Calculated properties

Q: What does r²SCAN+rVV10 with HSE06 band edges give for a film of hexagonal WSe$_{2}$(0001) on γ-KNO$_{3}$(11-20)?
A: The E$_{v}$(film) - E$_{v}$(substrate) is 2.82 eV and the E$_{c}$(film) - E$_{c}$(substrate) is -0.82 eV.

Q: What does r²SCAN+rVV10 give for the orthorhombic Sb$_{2}$S$_{3}$(100)/tetragonal HgCdTe$_{2}$(100) [zincblende (110)] interface?
A: The work of separation (WoS) is 0.21 J/m^2, the smallest cross-interface atomic separation is 2.72 Å and the interfacial dipole is 0.06 eV.

Task: estimate the r²SCAN+rVV10 result for TiN(001) on Y2Si2O7(111) (thortveitite structure).
Answer: separation between the metal and substrate slabs 1.87 Å

Task: estimate the a dielectric-dependent hybrid+SOC result for the PbZrO$_{3}$/Ba$_{0.5}$Ca$_{0.5}$SnO$_{3}$ interface (substrate: YLuO$_{3}$(001)) (remark: this method failed a lab check: barrier for electrons).
Answer: E$_{c}$(second layer) - E$_{c}$(first layer) -1.032 eV

Q: What does a dielectric-dependent hybrid+SOC give for the LaScO$_{3}$/Ba$_{0.5}$Sr$_{0.5}$ZrO$_{3}$ interface (substrate: PrScO$_{3}$(001)) (remark: this method failed a lab check: barrier for electrons)?
A: The E$_{c}$(second layer) - E$_{c}$(first layer) is -1.068 eV.

Task: estimate the r²SCAN+rVV10 result for the CuZn(110)/ZrO$_{2}$(110) (polar orthorhombic hafnia type) interface (remark: this method failed a lab check: a work of adhesion's change between two substrates).
Answer: interfacial cleavage energy 1.27 J/m^2, metal–substrate work of adhesion W$_{a}$ (not exceeding 2σ_metal) 1.27 J/m^2 and Young contact angle θ$_{Y}$ 102 °

Task: estimate the r²SCAN with HSE06 band edges result for CaSi on Si(110), with segregated In (remark: this method failed its lab check).
Answer: n-SBH 0.63 eV and p-SBH 0.49 eV

Task: estimate the r2SCAN meta-GGA result for Sr on In$_{2}$AsP(001).
Answer: interfacial energy -3.61 J/m^2

Task: estimate the r2SCAN meta-GGA result for a crystalline Ni$_{3}$Ir/a-HfSiO$_{4}$ stack (remark: a learned potential made the glass; this method failed its lab check).
Answer: metal gate effective work function 5.019 eV

Q: What does r²SCAN+rVV10 with HSE06 band edges give for monolayer In2Se3-tet stacked on monolayer SnSe$_{2}$ (remark: unreliable, as it has next to no gap; this method failed a lab check: barrier for holes)?
A: The E$_{v}$(bottom layer) - E$_{v}$(top layer) is -0.956 eV.

Task: estimate the a dielectric-dependent hybrid+SOC result for the K$_{0.5}$Na$_{0.5}$Nb$_{0.25}$Sb$_{0.75}$O$_{3}$/K$_{0.5}$Na$_{0.5}$TaO$_{3}$ interface (substrate: K$_{0.5}$Na$_{0.5}$Nb$_{0.25}$Sb$_{0.75}$O$_{3}$(001)).
Answer: E$_{v}$(first layer) - E$_{v}$(second layer) -0.368 eV, calculated band gap of the first layer 3.968 eV and calculated band gap of the second layer 4.002 eV

Task: estimate the HSE06 hybrid DFT result for Ge in place of Si at the interface of NiSi2(001) on Si(001) (1.69×10¹⁴ per cm²) (remark: an idealized interface; the same calculation in r2SCAN failed its lab check).
Answer: solute segregation energy ΔE$_{seg}$ referenced to a bulk-like site in Si 0.00 eV, impurity segregation energy (interface minus bulk NiSi$_{2}$) -0.48 eV, E(impurity in NiSi$_{2}$) − E(impurity in Si) 0.47 eV and ΔΦ$_{Bn}$ (doped − undoped) -0.01 eV

Q: What does r²SCAN+rVV10 with HSE06 band edges give for the Os(0001)/rutile-structured ZnF$_{2}$(110) interface?
A: The n-SBH is 1.82 eV.

Task: estimate the r²SCAN+rVV10 result for Pm-3m NbO(100) on Fm-3m Rb2O(100).
Answer: smallest cross-interface atomic separation 3.31 Å and interfacial dipole 1.92 eV

Q: What does r²SCAN+rVV10 give for the hexagonal Zr(0001)/hexagonal Si$_{3}$N$_{4}$(10-10) interface (remark: this method failed a lab check: work of separation)?
A: The work of separation (WoS) is 3.55 J/m^2.

Task: estimate the r2SCAN meta-GGA result for a crystalline Be/a-ZrO$_{2}$ stack, with 7 interfacial O atoms per nm² (remark: a learned potential made the glass).
Answer: workfunction of the detached gate metal 3.849 eV and work of adhesion W$_{ad}$ for rigid separation 3.743 J/m^2

Q: What does r²SCAN+rVV10 give for the B3 BeTe(110)/half-Heusler YPtSb(110) interface?
A: The work of separation (WoS) is 0.77 J/m^2, the smallest cross-interface atomic separation is 2.24 Å and the interfacial dipole is 0.60 eV.

Q: What does r2SCAN meta-GGA give for Pd$_{3}$Sn on 4H-SiC(0001)?
A: The interfacial energy is 0.95 J/m^2.

Q: What does r²SCAN+rVV10 give for P-3m1 HfS2(0001) on Cmm2 V2MoO8(010)?
A: The work of separation (WoS) is 0.29 J/m^2, the smallest cross-interface atomic separation is 3.04 Å and the interfacial dipole is -0.19 eV.

Task: estimate the r2SCAN meta-GGA result for HfIr3 on ZnO(000-1).
Answer: interfacial energy -0.27 J/m^2

Task: estimate the r²SCAN+rVV10 result for bilayer TiNbSe4 (remark: this method failed a lab check: work of separation).
Answer: reversible work of separation per unit interface area 0.352 J/m^2

Task: estimate the r²SCAN+rVV10 result for the cubic VN(100)/cubic ScS(100) interface.
Answer: work of separation (WoS) 1.17 J/m^2, smallest cross-interface atomic separation 2.13 Å and contact potential 0.96 eV

Q: What does r²SCAN+rVV10 with HSE06 band edges give for P4/mbm YB4(100) on P63/mmc SrIn2P2(0001) (remark: this method failed a lab check: a barrier's change between two metals on one substrate)?
A: The n-SBH is 0.30 eV and the p-SBH is 0.71 eV.

Q: What does r2SCAN meta-GGA give for Sn substituting for Si at the interface between GaP and the Si(001) substrate (1.69×10¹⁴ per cm²)?
A: The substitutional impurity energy in the bulk of the silicon, referenced to the principal interfacial site is 0.09 eV, the energy at the substitutional site in the seventh Si atomic layer relative to the main interface site is 0.09 eV, the site energy when replacing a host atom in the third silicon atomic layer, with the main interface site taken as zero is 0.07 eV, the energy change on moving the impurity from the main interface site to a substitutional site in the second atomic layer of Si is 0.20 eV and the energy change on moving the impurity from the main interface site to a substitutional site in the first silicon atomic layer is 0.00 eV.